First-principles data

Crystal & Symmetry & Case & Method & Remark & Result \\
\hline
TiNb$_2$Mo & F$\bar{4}$3m & (110) facet, 4.5 Å film & mBEEF & doubtful: it includes the strain energy of another functional's geometry & surface energy 2.1 J/m² \\
Ga$_2$Al$_2$NP$_3$ & Cm & (010) facet, 7.3 Å film & DFT-r2SCAN & - & electron affinity 3.8 eV \\
H$_3$OBr & - & neutral O vacancy defect (Vac$_{\mathrm{O}}$) in a sheet, 35-atom cell & MS-B86bl & doubtful & ionization energy 7.3 eV \\
La$_8$Co$_3$Pd & R$\bar{3}$m & - & DFT-r2SCAN & - & density of states within about 0.4 eV of the Fermi level 0.909 states/eV per atom \\